First-principles data

## Ba2Mg6Sn3 intermetallic (#189)
r2SCAN results
formation energy: -0.43 eV/atom

## MgCu2Zn4 intermetallic (#166), (0001) surface plane, film 12.4 angstroms in thickness
r2SCAN+rVV10 results
surface energy per unit area: 1.40 J m-2

## yttrium iron platinum silicide Y2FePt3Si4 (#21)
HSE06 results
electronic DOS in a window of about ±0.4 eV centered on the Fermi energy: 0.287 states/eV per atom

## Zn4S2SeTe (#6), Al on the Zn site (Al_{Zn}) (next to 3 S and 1 Se), 12.5% aluminum, -2.4% biaxial epitaxial strain on (001), i.e. {10-10} referred to the hexagonal parent cell
PBEsol results
a: 6.349 Å
cell length b: 3.866 Å
unit-cell parameter c: 7.172 Å
average distance from the dopant site to its 4 nearest neighbors: 2.361 Å
change in average atomic volume: 2.586 %

## Sr3VSi2O8 (#164), As on the Si site (As_{Si}), substitution level 1/6
PBEsol results
cell spin magnetic moment: 8 μB
maximum local spin moment: 1.972 μB

## Ta6Nb2CN3 (#10), neutral Ta vacancy (V_{Ta}) (site 2 of 3), 24-atom cell, μi = μi(pure element)
PBEsol results
defect formation enthalpy ΔHf: 3.03 eV

## Cu6InSn intermetallic (#187), (11-20) surface plane, film 8.1 angstroms in thickness
HISS results
remark: doubtful
work function: 4.14 eV

## NbMoSeTe3 (#156), Ta on the Nb site (Ta_{Nb}), substitution level 1/4
HSE06 results
cell spin magnetic moment: 3.767 μB
maximum local spin moment: 0.695 μB

## Ru2Co3 intermetallic, (100) surface slab, film thickness ~11 Å, {211}-oriented with respect to the parent cubic axes
PBEsol results
remark: doubtful
electronic DOS in a window of about ±0.2 eV centered on the Fermi energy: 1.441 states/eV per atom
spin polarisation near the Fermi level: -7.90 %
maximum local spin moment: 1.446 μB

## CdZn2SSe2 (I-4m2), neutral Zn-on-Cd antisite, 30-atom cell, from the pure elements
r2SCAN results
defect formation enthalpy ΔHf: -0.20 eV

## nickel silicide Ni3Si4 (#12), (0 1 0) surface plane, film 5.4 angstroms in thickness
MS1 results
remark: doubtful: it includes the strain energy of another functional's geometry
surface energy per unit area: 1.92 J m-2

## silver tin manganese telluride AgSnMnTe3 (#11), (0 1 0) surface plane, film 8.1 angstroms in thickness
HSE06 results
work function: 5.13 eV

## Rb3K2AgSb2 (R-3m), neutral Sb vacancy, 32-atom cell
r2SCAN results
average outward displacement of the defect's nearest neighbors: -2.658 Å
largest host-atom relaxation distance: 2.658 Å

## SnSb2Te4 (#166), Co on the Sn site (Co_{Sn}), substitution level 1/4
vdW-DF2 results
remark: doubtful: the moment doesn't fit the electron count, so bands are partly filled on this k-mesh
cell spin magnetic moment: 2.304 μB
maximum local spin moment: 1.681 μB

## Cr2Rh3 (I4/mmm), (001) surface, 9.1 Å film
HSE06 results
remark: doubtful: it includes the strain energy of another functional's geometry
surface energy per unit area: 1.95 J m-2

## lithium yttrium lutetium sulfide Li2YLuS4 (#119)
r2SCAN results
B0: 60 GPa

## Ti4Al5 intermetallic (#139)
PBEsol+DMFT results
largest persistent d-electron local moment in the paramagnet: 0.198 μB
largest instantaneous d-shell magnetic moment: 1.663 μB
m*/m_band: 1.184

## barium vanadium sulfide Ba2VS4 (#11), neutral S vacancy (Vac_{S}) (site 1 of 3), 28-atom cell, μi = μi(pure element)
PET-OMat-S (machine-learned potential) results
defect formation enthalpy ΔHf: 3.03 eV

## Ni3PdB2 (Pm)
MACE-MPA-0 (machine-learned potential) results
remark: doubtful: the cell and its end members may not have kept one structure
formation energy referenced to the Pnnm phases of Pd2B and Ni2B: 54.96 meV/atom

## Sr2SbAsO6 (#12)
PBEsol results
remark: doubtful: the cell and its end members may not have kept one structure
formation energy referenced to the C2/m phases of SrSbO3 and SrAsO3: -9.853 meV/atom

## 4H-BaCrO3 (P63/mmc)
HSE06 results
remark: not the ground state
electronic DOS in a window of about ±0.4 eV centered on the Fermi energy: 0.032 states/eV per atom
spin polarisation near the Fermi level: 99.78 %
maximum local spin moment: 1.814 μB

## HgCd3S2Se2 (#8)
M06-HF results
calculated band gap: 5.78 eV

## FeCo5Ni2 intermetallic (#139), (1 0 0) surface plane, film 3.5 angstroms in thickness
HSE06 results
magnetic moment per atom: 1.96 μB per atom

## iron silicide Fe2Si (#123)
PBEsol results
mean atomic volume: 10.4 Å^3/atom

## Mo2V2STe7 (P3m1), Ta substituting for V (6-fold site), 1 in 6
PBEsol+DMFT results
largest persistent d-electron local moment in the paramagnet: 1.026 μB
largest instantaneous d-shell magnetic moment: 2.097 μB

## Ta2W4Mo (R-3m), Mn substituting for W (next to 3 Mo, 4 Ta and 7 W), 1 in 16
r2SCAN+rVV10 results
electronic DOS in a window of about ±0.4 eV centered on the Fermi energy: 0.393 states/eV per atom

## CaMg2Cu2 intermetallic (#139), (1 0 0) surface plane, film 8.3 angstroms in thickness
OFR2 results
remark: doubtful: it includes the strain energy of another functional's geometry
surface energy per unit area: 0.89 J m-2

## calcium antimonide CaSb2 (#70), Bi on the Sb site (Bi_{Sb}) (next to 4 Ca and 8 Sb), substitution level 1/16
rev-vdW-DF2 results
remark: doubtful: it includes the strain energy of another functional's geometry
substitution energy E_sub: 0.10 eV

## CoPtZn2 intermetallic (#123), neutral Pt vacancy (V_{Pt}), 32-atom cell, μi = μi(pure element)
PBEsol results
defect formation enthalpy ΔHf: 1.85 eV

## Pb5SSe2Te2 (#12)
PBEsol results
remark: doubtful: it relaxed to a cell whose proportions differ from the given one's by over 8%
θD from elastic constants: 200.0 K

## Na6P2SbSe7 (#8), short dopant–dopant distance
HSE12s results
remark: doubtful: it includes the strain energy of another functional's geometry
energy of the pair relative to the two isolated defects: -1.350 eV

## magnesium sulfide MgS (#136), (1 0 1) surface plane, film 10.5 angstroms in thickness
HSE06 results
calculated band gap: 4.16 eV